Formula & Symmetry & System & Method & Remark & Minimum direct gap from r²SCAN-based G₀W₀ [eV] & Minimum direct gap minus fundamental gap from G0W0 on top of r2SCAN [eV] \\
\hline
SmOF & R-3m & start: r²SCAN & G₀W₀@r²SCAN & 4f levels left out & 7.20 & 0.00 \\
MgCd$_2$Se$_3$ & Imm2 & start: r²SCAN & G₀W₀@r²SCAN & - & 2.53 & 0.00 \\
Rb$_3$GeSe$_3$ & C2/c & start: r²SCAN & G₀W₀@r²SCAN & - & 3.55 & 0.01 \\
Ag$_2$ZrTe$_3$ & C2/m & start: r²SCAN & G₀W₀@r²SCAN & - & 1.04 & 0.13 \\